Calculated properties

tetragonal Cu4CoIn3Te8 (copper cobalt indium telluride) (space group P-4) by revTPSS -> formation energy per atom -0.07 eV per atom
monoclinic Ti10O19 (titanium oxide) (space group C2/m) by r2SCAN -> cell volume per atom 11.3 Å³/atom